DFT results

trigonal Ca₃PdBr₄ [P-3m1, #164] (start: r²SCAN) was studied in GW (G0W0@r²SCAN), where its calculated energy band gap equals 1.79 eV.

triclinic Rb₂MoTeF₅ [P1, #1] was studied in r²SCAN+U, where its formation energy from the elements equals -2.56 eV atom⁻¹.

Within DFT (PBE), Ti3InN [Pm-3m] is found to have an atomic volume of 14.8 Å^3/atom.

rhombohedral RbAuF₆ [R-3, #148] was studied in hybrid DFT (HSE06), where its calculated energy band gap equals 4.50 eV.

Within hybrid DFT (HSE06), cubic HeFe₂F₆ [Fm-3m, #225] is found to have a formation energy from the elements of -2.38 eV atom⁻¹.

L10 FeNi [P4/mmm] was studied in DFT (PBE), where its bulk modulus equals 188 GPa.

Within r²SCAN+rVV10, monoclinic Hg₄AsCl₄ [C2/m, #12] is found to have a mass per unit volume of 7.01 g/cc, an energy above the lowest-energy combination of other phases of 37 meV per atom and an E_coh per atom of 1.88 eV atom⁻¹.

In the lab, BaZrO3 (cubic, Pm-3m) shows a density of 6.26 g/cm³ (theoretical (X-ray) density). Within DFT (r2SCAN), orthorhombic BaZrO₃ [Imma, #74] is found to have a mass per unit volume of 6.18 g/cc, an energy above the lowest-energy combination of other phases of -52 meV per atom and an E_coh per atom of 6.85 eV atom⁻¹.